Calculated properties

Q: What does RPA give for cubic disodium tungstate (r²SCAN-relaxed geometry)?
A: The E_coh is 5.18 eV/atom.